Computed values

Crystal & Symmetry & Method & Volume [Å³/atom] \\
\hline
Na2InO2F & P-3m1, trigonal & r²SCAN & 12.3 \\